formula  symmetry  method  result
Rb5KBi2  P-6m2  DFT-HSE06  calculated bandgap energy 0.30 eV
Sn4RuLi  I4/mcm, #140  DFT-r2SCAN  DOS at E_F 0.37 per eV per atom
Ta2BaAs2  I4/mmm, #139  DFT-r2SCAN  resistivity × MFP, worst axis 36.6 ×10⁻¹⁶ Ω m²
Ca8RhBi2  C2/m  DFT-r2SCAN  resistivity × MFP, worst axis 92.4 ×10⁻¹⁶ Ω m²; spin polarisation of the current 30 %
MgPd4Zn2Ge  P4/mmm  DFT-r2SCAN  shear modulus 29.9 GPa; elastic modulus (E) 83.8 GPa; lateral contraction ratio ν 0.40; calculated density 9.31 g/cm^3; bulk modulus (K) 140 GPa; universal anisotropy 8.2
Cu5Sc4Y  P4/mmm, #123  DFT-r2SCAN  average Bader volume per Y atom 16.4 Å3; average Bader volume per Sc atom 11.7 Å3; average Bader volume per Cu atom 22.7 Å3
Ir5RhTi2  Pbam, #55  DFT-r2SCAN  real part ε_1 of the complex permittivity for 633 nm light 21; Im(ε) at 633 nm 38
MgRuAs  P-62m  DFT-r2SCAN  ΔH_f -0.43 eV atom⁻¹